rhombohedral Ti2Ge3C5 in R3m, #160 by PET-OMAD-S (machine-learned potential) → heat of formation 0.20 eV atom⁻¹
orthorhombic MoPd2Ir in Cmcm, #63 by HSE → heat of formation -0.09 eV atom⁻¹
orthorhombic SnGeO4 in Pmmm, #47 by RPA@r2SCAN → heat of formation -1.81 eV atom⁻¹
tetragonal LiCa2NSe in P4/mmm, #123 by r²SCAN → heat of formation -1.42 eV atom⁻¹
tetragonal MgAgP in P4/nmm, #129 by PET-MAD-S 1.6 (machine-learned potential) → heat of formation -0.35 eV atom⁻¹
monoclinic Sr2ZnGe3 in Cm, #8 by HSE (remark: doubtful: it includes the strain energy of another functional's geometry) → heat of formation -0.41 eV atom⁻¹
orthorhombic Na2CdSiS2Se2 in Fmm2, #42 by LDA → heat of formation -0.82 eV atom⁻¹
trigonal RhPt2Ga2 in P-3m1, #164 by RPA@r2SCAN → heat of formation -0.56 eV atom⁻¹
Cs2MgH4 in I4/mmm by GGA-PBEsol → heat of formation -0.29 eV atom⁻¹
rhombohedral Nb2NiAl3 in R-3m, #166 by r2SCAN+rVV10 → heat of formation -0.56 eV atom⁻¹
VMo3N4 in P-3m1 by N12 → heat of formation -0.55 eV atom⁻¹
rhombohedral TlRhF6 in R-3, #148 by r2SCAN+SOC → heat of formation -1.88 eV atom⁻¹
triclinic AgTlSnCl3F3 in P1, #1 by GGA-PBEsol → heat of formation -1.48 eV atom⁻¹
orthorhombic KAgO2 in Pmmm, #47 by HSE → heat of formation -0.57 eV atom⁻¹
triclinic Ti4CoIrAl4 in P-1, #2 by LDA (remark: doubtful: it includes the strain energy of another functional's geometry) → heat of formation -0.47 eV atom⁻¹
HfV2S6 in P-31m by rVV10 → heat of formation -1.16 eV atom⁻¹